Calculated properties

PET-OMat-S (machine-learned potential) gives PdAu2 in Cmmm a volume of 17.0 Å³ per atom.
PBEsol predicts that orthorhombic ZrHfLa4O10 in Amm2, No. 38 has a volume of 17.3 Å³ per atom.